Simulation summary

r2SCAN+rVV10 gives polar orthorhombic (Pca21) HfO2 with Ce on 6.25% of the cation sites (clamped to the polar phase's (001) plane at -2% biaxial strain, in its own lowest orientation, one quasi-random Hf30Ce2O64 cell) an effective CN of Ce of 6.6, an average bond distance of Ce to its bonded neighbors of 2.258 angstrom, an effective CN of Hf of 6.8, an average bond distance of Hf to its bonded neighbors of 2.132 angstrom, an effective CN of O of 3.4 and an average bond distance of O to its bonded neighbors of 2.136 angstrom. r2SCAN+rVV10 gives tetragonal ZrO₂:Ce (P42/nmc, Ce at 6.25% of cations) (0% biaxial strain relative to the polar phase's (001) plane, lowest-energy orientation for this phase, one Zr₃₀Ce₂O₆₄ SQS cell) an effective CN of Ce of 7.4, an average bond distance of Ce to its bonded neighbors of 2.292 angstrom, an effective CN of Zr of 6.4, an average bond distance of Zr to its bonded neighbors of 2.150 angstrom, an effective CN of O of 3.2 and an average bond distance of O to its bonded neighbors of 2.158 angstrom.